Computed values

- hexagonal ZrTaN$_2$ (P-6, No. 174): MACE-MPA-0 (machine-learned potential) VRH shear modulus G 92.01 GPa, Hill-averaged Young's modulus 242.5 GPa, elastic constant C$_{11}$ 347.6 GPa, elastic constant C$_{12}$ 187.9 GPa, elastic constant C$_{13}$ 136.8 GPa, elastic constant C$_{33}$ 377.7 GPa
- trigonal InAlGaN$_3$ (P3m1, No. 156): PET-MAD-S 1.6 (machine-learned potential) VRH shear modulus G 130.1 GPa, Hill-averaged Young's modulus 330.2 GPa, elastic constant C$_{11}$ 452.0 GPa, elastic constant C$_{12}$ 163.0 GPa, elastic constant C$_{13}$ 97.59 GPa, elastic constant C$_{33}$ 521.4 GPa
- rhombohedral LiSbTe$_2$ (R-3m, No. 166): PBE+D3 VRH shear modulus G 23.15 GPa, Hill-averaged Young's modulus 57.61 GPa, elastic constant C$_{11}$ 74.86 GPa, elastic constant C$_{12}$ 21.20 GPa, elastic constant C$_{13}$ 22.22 GPa
- hexagonal NbHfN$_2$ (P-6m2, No. 187): SevenNet-0 (machine-learned potential) VRH shear modulus G 95.70 GPa, Hill-averaged Young's modulus 258.8 GPa, elastic constant C$_{11}$ 368.6 GPa, elastic constant C$_{12}$ 231.4 GPa, elastic constant C$_{13}$ 231.6 GPa, elastic constant C$_{33}$ 541.4 GPa
- orthorhombic W$_2$NbO$_8$ (Cmmm, No. 65): CHGNet 0.3.0 (machine-learned potential) VRH shear modulus G 97.64 GPa, Hill-averaged Young's modulus 258.1 GPa, isotropic Poisson ratio (VRH) 0.322, isotropic aggregate V$_P$ 7.151 km/s, speed of sound (shear waves, polycrystal) 3.667 km/s, Debye temperature from elastic constants 530.7 K
- rhombohedral CrLiSSe (R3m, No. 160): PET-OMat-S (machine-learned potential) VRH shear modulus G 31.73 GPa, Hill-averaged Young's modulus 79.92 GPa, elastic constant C$_{11}$ 127.8 GPa, elastic constant C$_{12}$ 34.39 GPa, elastic constant C$_{13}$ 25.37 GPa, elastic constant C$_{33}$ 84.57 GPa
- In4SbAs3 (P-43m): PET-MAD-S 1.6+D3(BJ) (machine-learned potential) VRH shear modulus G 22.47 GPa, Hill-averaged Young's modulus 59.14 GPa, elastic constant C$_{11}$ 72.28 GPa, elastic constant C$_{12}$ 44.14 GPa, elastic constant C$_{44}$ 30.75 GPa, isotropic Poisson ratio (VRH) 0.316
- Pt2NCl (P-4m2): optB88-vdW VRH shear modulus G 34.11 GPa, Hill-averaged Young's modulus 93.88 GPa, elastic constant C$_{11}$ 185.2 GPa, elastic constant C$_{12}$ 63.78 GPa, elastic constant C$_{13}$ 110.1 GPa, elastic constant C$_{33}$ 231.9 GPa
- orthorhombic Fe$_2$OSe (Cmmm, No. 65): PET-OMat-S (machine-learned potential) VRH shear modulus G 43.83 GPa, Hill-averaged Young's modulus 108.4 GPa, isotropic Poisson ratio (VRH) 0.236, isotropic aggregate V$_P$ 4.833 km/s, speed of sound (shear waves, polycrystal) 2.840 km/s, Debye temperature from elastic constants 373.6 K
- TiMoN2 (P3m1): PET-MAD-S 1.6 (machine-learned potential) VRH shear modulus G 174.4 GPa, Hill-averaged Young's modulus 435.0 GPa, largest normal-mode wavenumber at the simulation cell's Brillouin-zone center 567.0 cm-1, energy relative to the P-6m2 ordering with 12% unlike pairs 1.265 meV per atom
- rhombohedral Sn$_3$Zr$_3$N$_8$ (R-3m, No. 166): PET-OMat-S (machine-learned potential) VRH shear modulus G 83.73 GPa, Hill-averaged Young's modulus 216.1 GPa, elastic constant C$_{11}$ 292.7 GPa, elastic constant C$_{12}$ 120.9 GPa, elastic constant C$_{13}$ 104.9 GPa, elastic constant C$_{33}$ 299.1 GPa
- rhombohedral Hf$_2$CSi (R-3m, No. 166): PET-OMat-S (machine-learned potential) VRH shear modulus G 67.67 GPa, Hill-averaged Young's modulus 177.9 GPa, elastic constant C$_{11}$ 268.6 GPa, elastic constant C$_{12}$ 107.4 GPa, elastic constant C$_{13}$ 107.2 GPa, elastic constant C$_{33}$ 258.8 GPa